Simulation summary

Crystal	Case	Method	Remark	Base-10 logarithm of the limiting high-pressure rate constant k∞ in cm³ molecule⁻¹ s⁻¹ at 100 °C	Base-10 logarithm of the limiting high-pressure rate constant k∞ in cm³ molecule⁻¹ s⁻¹ at 200 °C	Base-10 logarithm of the limiting high-pressure rate constant k∞ in cm³ molecule⁻¹ s⁻¹ at 300 °C	Base-10 logarithm of the limiting high-pressure rate constant k∞ in cm³ molecule⁻¹ s⁻¹ at 400 °C
the gas-phase abstraction Ru(C2H5)Cp(CO)2 + NH2 → Ru(C2H4)Cp(CO)2 + NH3	-	transition-state theory with Eckart tunneling on PBE0-D3(BJ)//ωB97X-D3(BJ)	not checked against measurements	-14.0	-13.9	-13.8	-13.7
the gas-phase reaction Si(CH3)3(NHSi(CH3)3) + cyclo[NHSiH2NHSiH2] → Si(CH3)3(NHSiH2NHSiH2NHSi(CH3)3)	second reactant: a molecular model of a silazane ring of two Si; surface modeled: silicon nitride	transition-state theory with Eckart tunneling on ωB97M-V//ωB97X-D3(BJ)	not checked against measurements; a structure keeps a stray imaginary mode	-28.6	-26.3	-24.7	-23.6